Calculated properties

At the rev-vdW-DF2 level, Ir(hfac)(CO)₂* → Ir(CF₃C(O)CC(CF₃)O)(CO)₂* + H* on Ir(111) with 5.6 CO nm⁻² preadsorbed (1.61 nm² cell, hfac: hexafluoroacetylacetonate) shows a transition-state C–H bond length for the bond being broken of 1.45 Å, an imaginary frequency of the transition state (magnitude, rigid slab) of 666 cm⁻¹, a Bader charge on the adsorbate in the transition state (net) of -0.46 e and a ZPVE correction to the forward barrier height of -0.17 eV.